According to r2SCAN+rVV10, NaLiTiOF4 (space group Pnma, No. 62) has a heat of formation of -3.33 eV atom⁻¹.
At the r2SCAN+rVV10 level, NaC4 (space group R-3m, No. 166) shows a heat of formation of 0.04 eV atom⁻¹.
According to r²SCAN, Sc2MoTc3 (space group P63/mmc, No. 194) has a heat of formation of -0.26 eV atom⁻¹.
At the r²SCAN level, NiPt7Si8 (space group Pm, No. 6) shows a heat of formation of -0.66 eV atom⁻¹.
At the HSE06 level, Pb2O3 (space group Pnma, No. 62) shows a heat of formation of -0.85 eV atom⁻¹. In experiments on Pb2O3 (P21/c), the formation enthalpy is -491.7 kJ/mol, or -1.019 eV/atom (298 K).
At the r2SCANh level, ZnTiO3 (space group P21/c, No. 14) shows a heat of formation of -2.63 eV atom⁻¹. Experiment gives ZnTiO3 (R-3) a formation enthalpy of -309.1 kcal/mol (298 K).
According to r²SCAN, LiHf3AlC4 (space group R3m, No. 160) has a heat of formation of -0.71 eV atom⁻¹.
According to HSE06, Be2AlPN4 (space group Pmn21, No. 31) has a heat of formation of -1.22 eV atom⁻¹.